Computed values

An ordered monolayer of the phosphonic acid C6H7O3P (R-PO(OH)2 → RPO3H* + ½ H2, R = phenyl) on bare Cu(111) surface (5.21 molecules per nm², 2 per cell) was studied in rev-vdW-DF2, where its mean number of bonds to the surface equals 2 per molecule and its mean bond length from the molecule's O to the surface's Cu equals 2.01 Å.

Within PBEsol, PdZr2Sb3 (P-4m2) (r2SCAN structure) is found to have a mean Fermi velocity of 5.47 ×10⁵ m/s.

An In atom (neighbours O at 2.08, 2.12, 2.18 and 2.27 Å; nearest metal Zn at 2.93 Å; 2.02 Å from the defect) with the most spin in its sphere at an O vacancy (charge +1; the missing O was bonded to 1 In and 2 Zn; nearest metals Zn at 1.9 Å, In at 2.0 Å, Zn at 2.9 Å, Zn at 3.3 Å and Zn at 3.4 Å) in amorphous indium zinc oxide with an atomic In:Zn ratio of 1:2 was studied in LAK on r²SCAN geometries (remark: a learned potential made the glass; it may ionize in a larger cell; this form is never the stable one in HSE06), where its net s spin on the atom (in its PAW sphere) equals 0.085 electrons, its net p spin on the atom (in its PAW sphere) equals 0.050 electrons and its net d spin on the atom (in its PAW sphere) equals 0.009 electrons.

The reaction [C5HF6O2]* + MoCl5 → Cl* + [C5HF6O2]MoCl4 at a full inhibitor layer of hexafluoroacetylacetone (enol) (bound by Hhfac + OH* → C5HO2F6* + H2O; 2.7 per nm²), less one molecule per cell, on amorphous Al2O3 with 7.2 OH/nm² (1.11 nm² cell, gas at 10 Pa) was studied in transition-state theory on HSE06-D3(BJ)//r²SCAN+rVV10 (remark: not checked against measurements; from a constrained structure, not a true saddle; one patch of a glass that a learned potential made; the slab has a lower form; the true top may be higher; with estimated vibrations), where its log10 of the rate constant of the reaction from the adsorbed state in s⁻¹ (400 °C) equals 1.8.

Within RPBE, diffusion of the Si vacancy along the Σ11 (113)[1-10] symmetric tilt grain boundary in fluorite CoSi2 (remark: not checked against measurements) is found to have a segregation energy from the same defect in bulk CoSi2 (negative if bound) of -1.41 eV.

gas-phase dissociative attachment (e + GeH(NH2)2 → NH2⁻ + GeH(NH2)) was studied in B2GP-PLYP-D3(BJ)//ωB97X-D3(BJ) (remark: not checked against measurements), where its thermochemical threshold energy at 0 K equals 1.20 eV.

Ru–C2H5 bond cleavage in adsorbed Ru(C2H5), giving Ru* + C2H5*, on Ru(0001) was studied in r²SCAN+rVV10//rev-vdW-DF2 (remark: the same calculation in rev-vdW-DF2 missed its lab check), where its activation barrier from the adsorbed reactant equals 0.51 eV.

Within HSE06, yttrium replacing titanium in anatase titanium(IV) oxide (remark: this charge state isn't settled) is found to have a distance from the Y atom to its nearest neighbour, O (charge +3) of 2.04 Å, a displacement of the Y atom from the lattice site (charge +3) of 0.60 Å, a distance from the Y atom to its nearest neighbour, O (charge +2) of 2.08 Å, a displacement of the Y atom from the lattice site (charge +2) of 0.10 Å, a distance from the Y atom to its nearest neighbour, O (charge +1) of 2.11 Å and a displacement of the Y atom from the lattice site (charge +1) of 0.12 Å.

Interstitial oxygen in 4H-carborundum (P63mc) (4H polytype, charge -1, spin 1/2, about Cs symmetry, nucleus: O with 1 C at 1.41 Å and 2 Si at 1.63 to 2.01 Å, part of the defect, 1.63 Å from the atom with the most spin) was studied in PBEsol on HSE06 geometries (remark: this charge is never the stable one; probably depends on the cell's size), where its isotropic ¹⁷O hyperfine coupling a equals -38.7 MHz, its axial ¹⁷O hyperfine coupling b (A∥ = a + 2b) equals -0.27 MHz, its quadrupole coupling eQVzz/h of ¹⁷O equals -8.27 MHz and its net spin on the atom (in its Voronoi cell) equals 0.010 electrons.

Within scalar-relativistic CCSD(T), a free pair of neutral titanium and bismuth atoms (lowest electronic state found, classical scattering by the repulsive part of the potential, by centre-of-mass energy) (remark: not checked against measurements; a point of its curve is missing) is found to have a momentum-transfer cross section (at 100 eV) of 5.10 Å², a momentum-transfer cross section (at 300 eV) of 3.11 Å², a momentum-transfer cross section (at 1000 eV) of 1.66 Å² and a momentum-transfer cross section (at 3000 eV) of 0.878 Å².

the gas-phase dissociative electron attachment e⁻ + ZrMe2 → ZrMe + CH3⁻ was studied in ωB97M-V//ωB97X-D3(BJ) (remark: not checked against measurements; a ground state's spin is unsure), where its thermochemical threshold energy at 0 K equals 2.87 eV.

A surface Ir atom (bonded to 9 Ir, and to N of the adsorbate; 0.1 Å above the adsorbate-free surface's top heavy atom; one of 2 alike) beside intact adsorbed Sn(NMe2)4 on bare Ir(111) (coverage 0.98 per nm²) was studied in r²SCAN+rVV10 (remark: partly dissociated, with a bond stretched by over 18%; at best metastable, as a reacted form is lower), where its shortest bond length Ir-Ir equals 2.70 Å, its longest bond length Ir-Ir equals 2.78 Å and its bond length Ir-N (to the adsorbate) equals 2.11 Å.

Within HSE06 on r²SCAN geometries, Sn-doped 4H-SiC (P6₃mc, 1.0×10²¹ cm⁻³, 2.08% of C sites substituted) (periodic array of neutral dopants, site beside 4 Si (hexagonal), at the undoped r2SCAN lattice, site symmetry 3m, no spin-orbit coupling) (remark: not checked against measurements; another form is close in energy, and other methods may prefer it) is found to have a band velocity relative to the undoped band's (corrected for the array's band folding, conduction band, at the level that one electron per dopant would reach) of 0.96, a spectral weight kept by the unfolded band (conduction band, at the level that one electron per dopant would reach) of 93 %, a share of the band on Sn (conduction band, at the level that one electron per dopant would reach) of 3.8 % and a share of the band on the replaced atom before doping (conduction band, at the level that one electron per dopant would reach) of 0.4 %.

Within rev-vdW-DF2, a van der Waals heterostructure of monolayer PtS2 on polar monolayer Ga2S3 (α-In2Se3 structure) (1×1 on 1×1 cells, the polar layer strained to fit, the polar layer's dipole towards PtS2, which lies on its fourfold side) (remark: not checked against measurements) is found to have a valence band offset (PtS2's edge minus the polar layer's) of -0.750 eV, a valence band edge of PtS2 relative to the vacuum below the polar layer of -7.576 eV and a conduction band edge of PtS2 relative to the vacuum below the polar layer of -5.992 eV.

Within r²SCAN+rVV10//rev-vdW-DF2, dissociation of adsorbed SiCl3OC(CH3)(CHC(CH3)(O)) into adsorbed SiCl2OC(CH3)(CHC(CH3)(O)) and an adsorbed Cl atom on the Ni/Si-terminated (111) surface of NiSi (remark: not checked against measurements; a lower, chelated state may have been missed; the surface itself rearranges) is found to have a reaction energy (each species adsorbed separately) of -1.87 eV.

Within r²SCAN with HSE06 band edges, hydrogen replacing nitrogen in ordered Ga0.125Al0.875N (Cm) (an ordered alloy, on the 4b site with 3 Al + 1 Ga neighbours at a mean 1.90 Å) is found to have a zero phonon line (hole capture at charge 0) of 2.89 eV, a relaxation energy (hole capture at charge 0) of 1.07 eV, a mean phonon energy (hole capture at charge 0) of 81 meV, a lower bound on the Huang Rhys factor (hole capture at charge 0) of 13.2, a classical barrier to nonradiative capture (hole capture at charge 0) of 0.77 eV and an emission width at 300 K (hole capture at charge 0) of 0.72 eV.

Within r²SCAN with HSE06 band edges, interstitial W in ceria (CeO2) (Fm-3m) (remark: a lower state may be missing; an unsure finite-size correction; a charge may not be stable) is found to have a zero phonon line (hole capture at charge +3) of 1.90 eV, a relaxation energy (hole capture at charge +3) of 0.45 eV, a mean phonon energy (hole capture at charge +3) of 52 meV, a lower bound on the Huang Rhys factor (hole capture at charge +3) of 8.6, a classical barrier to nonradiative capture (hole capture at charge +3) of 1.16 eV and an emission width at 300 K (hole capture at charge +3) of 0.41 eV.

interstitial H in amorphous In-Ga-Zn oxide (In:Ga:Zn = 4:2:3) (168-atom sample no. 4, Fermi level at the conduction band minimum, against ½H2) was studied in HSE06 (remark: a learned potential made the glass; the activation energy is too high, to judge by measurements), where its lowest formation energy plus long-range migration barrier (charge +1) equals 0.24 eV.

Within r²SCAN-D4//ωB97X-D3(BJ), gaseous WF3(OH)⁻ (doublet, anion of: trifluoro(hydroxo)tungsten) is found to have an electronic energy of the quartet relative to the doublet of 0.20 eV.

Within r²SCAN+rVV10, a Cl atom (bonded to 3 Mo of the surface) of the adsorbed product of the step TaCl5 → TaCl4* + Cl* on clean Mo(110) surface (coverage 0.89 per nm²) (remark: the product may have lower forms) is found to have a shortest bond length Cl-Mo (to the surface) of 2.46 Å, a longest bond length Cl-Mo (to the surface) of 2.63 Å and a height above the adsorbate-free surface's top heavy atom of 1.9 Å.

The reaction Ge2H5* → GeH* + GeH4(g) (elimination from an adsorbed fragment; the group's GeH3 leaves with one of its own H atoms) at two bonded surface atoms (Si-Ge2H5 and Si-H) on otherwise H-saturated Si(110) (1.25 nm² cell) was studied in transition-state theory on r²SCAN+rVV10 (remark: not checked against measurements; the products lie above the transition state), where its log10 of the rate constant of crossing the barrier in s⁻¹ (400 °C) equals 1.9, its log10 of the rate constant of crossing the barrier in s⁻¹ (600 °C) equals 4.5, its log10 of the rate constant of crossing the barrier in s⁻¹ (800 °C) equals 6.2 and its log10 of the rate constant of crossing the barrier in s⁻¹ (1000 °C) equals 7.3.

A Zn atom (bonded to 4 O; 3.15 Å from the defect) at interstitial H (charge -1; as a hydroxyl; nearest metals Zn at 2.4 Å, Zn at 2.4 Å, Zn at 2.6 Å, In at 2.6 Å and In at 2.7 Å) in non-crystalline In–Ga–Zn oxide with [In]:[Ga]:[Zn] = 3:1:2 was studied in r2SCAN (remark: not checked against measurements; a learned potential made the glass; it may ionize in a larger cell; metals trap two of the electrons, and in HSE06 such forms are almost never as stable as charge +1; without the cell's charged background, about 0.2 eV higher per unit of positive charge; with the core hole its sign may differ), where its initial-state Zn 1s binding-energy shift (relative to its element's mean in the defect-free film) equals -0.43 eV and its initial-state Zn 1s binding-energy shift (relative to the same atom without the defect) equals 0.02 eV.

An O atom (bonded to 4 In; 3.93 Å from the defect) at interstitial H (charge +1; as a hydroxyl; nearest metals In at 2.4 Å, In at 2.5 Å, Ga at 2.6 Å, In at 2.8 Å and In at 3.0 Å) in amorphous In-Ga-Zn oxide (In:Ga:Zn = 2:1:1) was studied in HSE06 on r²SCAN geometries (remark: such values missed their lab check; a learned potential made the glass; the sign means little, as η is near 1), where its quadrupole coupling C_Q of ¹⁷O equals 2.06 MHz.

The reaction Si-F + HCl → Si-Cl + HF of one molecule with one Si-F bond in fluorosilicate glass (SiOF) with 7% F (modelled as Si36F8O68) (at one 1.58 Å bond picked as typical, with the attacked Si bonded to F at 1.58, O at 1.60, O at 1.60 and O at 1.63 Å, and the leaving F to 1 Si) was studied in r²SCAN on r²SCAN+rVV10 geometries (remark: not checked against measurements; the glass is a bond-switching model), where its energy of the molecule beside the bond before it reacts (relative to the free gas and the empty glass) equals 0.00 eV.